| formula | symmetry | system | theory | remark | result |
|---|---|---|---|---|---|
| In-Ga-Zn oxide (amorphous, 2:1:3 metal atomic ratio) | - | O atom (bonded to 3 In and 1 Zn; 3.16 Å from the defect) at interstitial H (charge +1; as a hydroxyl; nearest metals Zn at 2.4 Å, Zn at 2.4 Å, In at 2.5 Å, In at 2.6 Å and In at 2.7 Å) | HSE06 on r²SCAN geometries | such values missed their lab check; a learned potential made the glass | ¹⁷O NMR quadrupolar coupling parameter C_Q 2.66 MHz |
| (0001)-oriented IGZO surface | R3m, No. 160 | cation-ordered R3m structure, 17.2 Å slab, relaxed in the 1×1 cell, cut between atomic planes 1.96 Å apart, with O outermost on one side and Ga and O on the other, on the side cut with Ga and O outermost, for the outermost O atom | DFT (r2SCAN) | a lower structure may be missing; may depend on the slab's thickness | z − z_bulk (z along the outward surface normal) 0.39 angstrom; lateral atomic relaxation from the bulk-truncated position 0.00 angstrom; Bader charge -1.30 e; minimum O-Ga distance 1.953 angstrom; atomic magnetic moment 0.01 μB |
| In-Ga-Zn oxide (amorphous, 1:1:4 metal atomic ratio) | - | O atom (bonded to 1 In, 1 Ga and 1 Zn; 3.03 Å from the defect) at an O vacancy holding two H (charge +2; as one H on metal and a hydroxyl; the missing O was bonded to 1 In, 1 Ga and 2 Zn; nearest metals Ga at 1.9 Å, Zn at 2.0 Å, In at 2.6 Å, Ga at 3.3 Å and Zn at 3.5 Å) | HSE06 on r²SCAN geometries | such values missed their lab check; a learned potential made the glass; the structure isn't a minimum in HSE06; the sign means little, as η is near 1 | ¹⁷O NMR quadrupolar coupling parameter C_Q -4.76 MHz |
| aluminum | Fm3̄m, No. 225 | Al interstitial at the 60° 1/2⟨110⟩ dislocation, b = 1/2⟨110⟩, line direction ⟨110⟩, slip plane (111), defect spacing of 8.5 Å along the line | DFT-PBEsol | - | separation between the most favourable binding site and the centre of the dislocation core 1.7 angstrom; Voronoi excess volume of its most favourable core site before segregation 3.6 % |
| ZrO₂ in the polar orthorhombic Pca2_1 structure with Sr replacing 3.12% of the cations and O vacancies on 1.56% (compensating) and 3.12% (uncompensated) of the O sites | - | 0 GPa, Zr₃₁SrO₆₁ quasirandom supercell, single configuration, single domain, 1-axis on the long axis, 3-axis on the polarization vector as defined from cubic fluorite | DFT (LDA) | not checked against measurements | C11 363 GPa; C22 356 GPa; C33 339 GPa; C23 124 GPa; C13 129 GPa; C12 155 GPa |
| CHOH adsorbed on Ir(211) already carrying 9.1 CO adsorbates per square nanometre | - | in-plane cell area 1.09 nm² | r²SCAN+rVV10//rev-vdW-DF2 | the same calculation in rev-vdW-DF2 missed its lab check on clean surfaces | formation energy w.r.t. CH₄(g) + H₂O(g) + H₂(g) 1.34 eV; coverage-induced change in adsorption energy from the clean surface (positive if weaker) 0.87 eV |
| rutile titanium dioxide | - | point defect Cu_Ti, N↑ − N↓ equivalent to 5 μB at q = +2 and 4 μB at q = +1, higher-lying local minimum at q = +1 | hybrid DFT (HSE06) | the same atoms are lower as another defect; depends on the cell's size; such values missed their lab check | effective vibrational energy ħΩ of the charge +2 state along the +2/+1 configuration coordinate 26 meV; lattice relaxation energy in charge state +1, starting from the relaxed structure of charge state +2 1.17 eV; dimensionless Huang–Rhys coupling constant S for the defect relaxing in charge state +1 from its charge +2 geometry 33; effective vibrational energy ħΩ of the charge +1 state along the +2/+1 configuration coordinate 30 meV; emission FWHM at 0 K for electron capture in charge state +2 0.49 eV |
| surface reaction Ti(CH₃)Cl₂_ads → TiCl₂_ads + CH₃_ads at the Si/Ti-terminated (0001) surface of Ti₅Si₃ | - | - | rev-vdW-DF2 | this method missed its lab check; the program warned about an electronic state | barrier height from the adsorbed reactant to the transition state 0.58 eV |
| ruthenium | P6₃/mmc, No. 194 | Mn_Ru + C_i defect complex, cell with 96 lattice sites, defect–defect distance 4.50 Å, 1 bridging host atom, C 6-fold coordinated to Ru | PBEsol on rescaled r²SCAN geometries | not checked against measurements; the functionals find different magnetic states | binding energy (positive for attraction) 0.062 eV |
| metathesis reaction ZrH₂Cl₂ + AlH₃ → ZrH₃Cl + AlH₂Cl in the gas phase | - | - | collision-limit rate theory on PW6B95-D3(BJ)//ωB97X-D3(BJ) | not checked against measurements; no saddle was found, and the real rate may be far lower; the pair may be trapped as a complex | upper bound on log10(k∞/cm³ molecule⁻¹ s⁻¹) at 100 °C -17.0; upper bound on log10(k∞/cm³ molecule⁻¹ s⁻¹) at 200 °C -15.2; upper bound on log10(k∞/cm³ molecule⁻¹ s⁻¹) at 300 °C -14.1; upper bound on log10(k∞/cm³ molecule⁻¹ s⁻¹) at 400 °C -13.2 |
| gaseous GaF3(NCMe) | - | name: (acetonitrile)trifluorogallium | binary-encounter-Bethe (BEB) theory on Hartree-Fock orbitals with an ωB97M-V threshold | this method missed its lab check; its ionization threshold is unsure | peak electron-impact TICS 10.9 Å² |
| aluminum nitride | - | Ti_Al-Ca_Al pair, charge 0, atom: Ti with 4 N at 1.85 to 1.96 Å, part of the defect | PBEsol ΔSCF on r²SCAN geometries | such values missed their lab check, which had only other elements | ΔEB(Ti 2p) relative to Ti_Al (q = +1) -0.74 eV |
| (Ba,Ta)-codoped ZrO₂ in the non-polar Pbcn phase, with Ba on 6.25% and Ta on 12.5% of cation sites | - | cell and ions relaxed to zero stress, single Zr₂₆Ta₄Ba₂O₆₄ SQS cell | HSE06 on r²SCAN+rVV10 geometries | not checked against measurements | computed energy gap (counting any defect levels) 5.23 eV |
| Nb₄N₃ | I4/mmm, No. 139 | one F atom captured by the Nb monovacancy, lowest-energy Nb site, F coordinated by 5 Nb and 12 N | DFT (r2SCAN) | - | F Bader charge -0.84 e; F Bader volume 11.0 Å3 |
| TiAlN₂ | I4₁/amd, No. 141 | point defect Heᵢ, most stable site, He next to 2 Ti and 4 N and 2 Al, He taken from He gas | DFT (r2SCAN) | not checked against measurements | energy of solution ΔE_sol (ZPE not included) 5.19 eV; solution energy E_sol including zero-point energy 5.36 eV |
| Ge–O bond-breaking reaction in acid hydrolysis of SiGe oxide with H₃O⁺(aq), modeled by the GeF₃-OSiH₃ cluster | - | extra explicit waters: 3, etchant: 1 M, mechanism: associative | ωB97M-V/SMD//B3LYP-D4 | this method missed its lab check | activation free energy at 25 °C (largest rise from the reactants or any earlier minimum) 48.6 kJ/mol; lg(k/s⁻¹) per bond from Eyring theory at 25 °C and c(etchant) = 1 mol/L 4.3; common logarithm of the per-bond second-order rate constant k2 in L mol⁻¹ s⁻¹ (Eyring theory, 25 °C, infinite dilution) 5.4 |
| Si(100)-(2×1), with one OH and one H on each dimer, and every OH on the same side of the row | - | surface Si atom (bonded to H and 2 Si, and to C of the adsorbate; 1.4 Å below the adsorbate-free surface's top heavy atom) beside reacted C2H2 (inserted into a surface Si-Si bond), coverage 0.85 per nm² | r²SCAN+rVV10 | the surface is metastable, as it has a lower form; other products may be lower | bond length d(Si-H) 1.49 angstrom; d(Si–Si) 2.35 angstrom; d(Si–C_ads) 1.87 angstrom |
| Si–Si bond oxidation in SiH(SiH₃)₂-SiH₃ (Si cluster model) by aqueous HO₂⁻ | - | with 6 extra water molecules treated explicitly, 1 mol L⁻¹ etchant, oxidation via a multistep mechanism | ωB97M-V/SMD//B3LYP-D4 | this method missed its lab check | ΔGRC relative to isolated reactants (T = 25 °C) 30.0 kJ/mol; activation free energy from the separated reactants to the first transition state (Si–O bond formation) at 25 °C 36.3 kJ/mol; Gibbs free energy of the intermediate (bond intact) relative to the separated reactants at 25 °C 23.4 kJ/mol; ΔG of the second saddle point relative to separated reactants, 2 new Si-O bonds, Si-Si and O-O bond rupture, 25 °C 60.9 kJ/mol; ΔG of the product complex vs. separated reactants (25 °C) -478.7 kJ/mol |
| Ga₂O₃ in the amorphous phase | - | O atom (bonded to 3 Ga; 3.11 Å from the defect) at an O vacancy holding one H (charge +1; as H on metal; the missing O was bonded to 3 Ga; nearest metals Ga at 1.7 Å, Ga at 1.9 Å, Ga at 2.8 Å, Ga at 2.9 Å and Ga at 3.2 Å) | DFT (r2SCAN) | such values missed their lab check; a learned potential made the glass | ¹⁷O NMR quadrupolar coupling parameter C_Q 6.17 MHz; quadrupolar asymmetry parameter ηQ 0.28 |
| pristine Ta(110) | - | ordered monolayer of the alkyne C10H18 (R-C≡CH → RCC* + ½ H2, R = octyl), 3.72 × 10¹⁴ molecules/cm², 2 per cell | rev-vdW-DF2 | this kind of calculation missed its lab check | molecular layer thickness, taken as the vertical distance from the uncoated surface's top atom to the layer's top atom, H not counted 8.7 angstrom |
| zinc oxide | - | point defect Ru_Zn, N↑ − N↓ equivalent to 0 μB at q = +2 and 1 μB at q = +1, higher-lying local minimum at q = +1 | HISS | a lower electronic state was found; such barriers missed their lab check, and real ones can be far lower | Marcus electron-capture barrier, q = +2 0.00 eV; classical hole capture barrier at charge +1 from the configuration coordinate diagram 0.14 eV; Marcus hole-capture barrier, q = +1 0.11 eV |
| rutile TiO2 with 4 Mg for Ti and 8 Sb for Ti in 12 formula units | - | lowest arrangement found, stress-free, space group P42/mnm, the ideal rutile cell's axes a ≤ b | DFT-PBEsol | the same calculation in PBEsol on the r2SCAN+rVV10 structure missed its lab check | optical dielectric constant along the a axis 4.19; ε∞ along b 4.19; ε∞ along c 4.50 |
| In-Ga-Zn oxide (amorphous, 1:2:1 metal atomic ratio) | - | In atom (bonded to 5 O; 3.58 Å from the defect) at an O vacancy (charge 0; the missing O was bonded to 1 In and 2 Ga; nearest metals Ga at 1.5 Å, Ga at 1.6 Å, In at 2.3 Å, Zn at 2.9 Å and Zn at 2.9 Å) | DFT (r2SCAN) | such values missed their lab check, which had only other elements; a learned potential made the glass | ¹¹⁵In C_Q 278 MHz; quadrupolar asymmetry parameter ηQ 0.79 |
| hydroxyl-terminated α-Al₂O₃(0001) at a bridging OH coverage of 15.3 nm⁻² | - | adsorbed product of the step O-H* + O-GaEt2* → (O)2GaEt* + C2H6 (earlier: GaEt3 binds at O-H and loses Et as C2H6), 0.73 nm⁻² coverage | r²SCAN on r²SCAN+rVV10 geometries | the product may have lower forms | ΔVL on adsorption with respect to the adsorbate-free substrate 0.27 eV |